Calculated properties

With r2SCAN, we obtain for AsFe6P2 (P-6) (remark: doubtful: it includes the strain energy of another functional's geometry) an energy of mixing ΔE_mix (reference states: Fe2P and Fe2As, both in space group P-62m) of -2.730 meV per atom.